Calculated properties

BaTeSe2 (No. 99) ((001) biaxial strain, ε = +2%) was studied in BEEF-vdW (remark: doubtful: the k-points may have missed a band edge, or a crossing of bands), where its D(E) averaged from about 0.2 eV below to about 0.2 eV above E_F equals 0.092 states/eV per atom.